[SevenNet-l3i5 (machine-learned potential)] Hf3Cr2N5 (I4/mmm): lowest optical phonon at the zone centre (negative if imaginary) = 56.11 cm⁻¹
[HSE] Ba2Ca3Ag2 (C2/m): density of states within about 0.2 eV of the Fermi level = 0.725 states/eV per atom
[GGA-PBEsol] ordered Zr1.5Ti1.5Ir (R32): formation energy = -0.49 eV per atom
[PET-OMAD-S (machine-learned potential)] In2GaAlSb4 (Pm), neutral Al vacancy (site 1 of 2), 32-atom cell, from the pure elements: formation energy = 2.11 eV
[BEEF-vdW] Ni4Cu3Zn (I4/mmm), gallium substituting for zinc, 1 in 4 (remark: doubtful: it includes the strain energy of another functional's geometry): substitution energy = -0.81 eV
[GGA-PBEsol] Bi2Al4O9 (Pbam), Co substituting for Al (6-fold site), 1 in 8: substitution energy = 5.36 eV
[vdW-DF3-opt2] NaHgPbSb (F-43m): calculated gap between filled and empty levels = 0.000 eV
[GGA-PBEsol] SrCa2Te3 (P-3m1): bulk modulus = 39 GPa